Simulation summary

formula	symmetry	case	functional	remark	result
BiScSb2Se3Te3	Pm	2D form, 1 layer	HSE06	doubtful	CBM depth below vacuum 4.5 eV
CuAuSn	I4/mmm	(001) surface, 19.2 Å film	LDA	doubtful	density of states within about 0.2 eV of the Fermi energy 0.343 states/eV per atom